With transition-state theory on optB88-vdW//r2SCAN+rVV10, we obtain for the reaction [C4H10N]* + MoO2Cl2 → Cl* + [C4H10N]MoO2Cl* at a full inhibitor layer of butylamine (bound by BuNH2 → C4H10N* + ½ H2; 5.6 per nm²), less one molecule per cell, on clean TiN(100) (1.78 nm² cell, gas at 10 Pa) (remark: not checked against measurements; from a constrained structure, not a true saddle; in the adsorbed product the ligand only bridges to the surface; no saddle was found; the product can fall back, so it assumes a further step that takes 1 s; the separated products may be too high; with estimated vibrations) a common logarithm of the net per-site reaction rate in s⁻¹ at 250 °C, competition from other reactions ignored of -1.3, a common logarithm of the net per-site reaction rate in s⁻¹ at 400 °C, competition from other reactions ignored of -1.0 and a common logarithm of the net per-site reaction rate in s⁻¹ at 550 °C, competition from other reactions ignored of -0.9.
Calculations on the reaction O-[C3H9Si]* + NiCp2 → O-Ni(C5H5)* + [C3H9Si]C5H5 (NiCp2 = bis(cyclopentadienyl)nickel) at a full inhibitor layer of (dimethylamino)trimethylsilane (bound by SiMe3(NMe2) + H* → SiC3H9* + C2H7N; 2.8 per nm²), less one molecule per cell, on amorphous SiO2 surface with an OH density of 4.1 nm⁻² (1.45 nm² cell, gas at 10 Pa) with transition-state theory on optB88-vdW//r2SCAN+rVV10 (remark: not checked against measurements; a higher saddle may lie on the way; an unconfirmed saddle; includes a rearrangement of the surface; one patch of a glass that a learned potential made; the slab has a lower form; with estimated vibrations) yield a common logarithm of the net per-site reaction rate in s⁻¹ at 150 °C, competition from other reactions ignored of -30.6, a common logarithm of the net per-site reaction rate in s⁻¹ at 250 °C, competition from other reactions ignored of -24.9 and a common logarithm of the net per-site reaction rate in s⁻¹ at 350 °C, competition from other reactions ignored of -20.9.
With transition-state theory on optB88-vdW//r2SCAN+rVV10, we obtain for the reaction [C4H9S]* + MoO2Cl2 → Cl* + [C4H9S]MoO2Cl at a full inhibitor layer of butanethiol (bound by BuSH + F* → C4H9S* + HF; 4.2 per nm²), less one molecule per cell, on amorphous HfO2 with 6.7 F per nm² (1.19 nm² cell, gas at 10 Pa) (remark: not checked against measurements; from a constrained structure, not a true saddle; one patch of a glass that a learned potential made; other bonds change too; the slab has a lower form; the true top may be higher; with estimated vibrations) a common logarithm of the net per-site reaction rate in s⁻¹ at 250 °C, competition from other reactions ignored of 1.4, a common logarithm of the net per-site reaction rate in s⁻¹ at 400 °C, competition from other reactions ignored of 1.4 and a common logarithm of the net per-site reaction rate in s⁻¹ at 550 °C, competition from other reactions ignored of 1.0.
Calculations on the reaction [C4H9S]* + Ru(EtCp)2 → EtCp* + [C4H9S]Ru(EtCp) (Ru(EtCp)2 = bis(ethylcyclopentadienyl)ruthenium) at a full inhibitor layer of butanethiol (bound by BuSH → C4H9S* + ½ H2; 5.0 per nm²) on O-precovered Mo(110) (θ = 0.5 ML, threefold hollows, 2×1 structure) (1.82 nm² cell, gas at 10 Pa) with transition-state theory on rev-vdW-DF2//r2SCAN+rVV10 (remark: not checked against measurements; a product has no bond to the surface, and might desorb; no saddle was found; the products lie above the transition state; with estimated vibrations) yield a common logarithm of the net per-site reaction rate in s⁻¹ at 150 °C, competition from other reactions ignored of -36.4, a common logarithm of the net per-site reaction rate in s⁻¹ at 250 °C, competition from other reactions ignored of -28.6 and a common logarithm of the net per-site reaction rate in s⁻¹ at 350 °C, competition from other reactions ignored of -23.3.